[r2SCAN+rVV10] short-circuited ZrN(111)/Hf0.5Zr0.5O2(001)/ZrN(111) capacitor with a polar Pca2_1 film and N-terminated electrodes, 8 cation planes thick, ordered alloy, rock-salt ZrN strained to fit the film, abrupt single-domain model, polarization counted from cubic fluorite, at the interface that the polarization points away from (remark: not checked against measurements; the electrode is strained by up to 6.7%; an electrode reconstructed; the film reconstructed here): areal density of contacts from the film's Zr to the electrode's Zr = 11.4 per nm², shortest length of contacts from the film's Zr to the electrode's Zr = 3.29 Å, mean length of contacts from the film's Zr to the electrode's Zr = 3.68 Å, areal density of contacts from the film's Hf to the electrode's Zr = 11.4 per nm², shortest length of contacts from the film's Hf to the electrode's Zr = 3.59 Å, mean length of contacts from the film's Hf to the electrode's Zr = 3.84 Å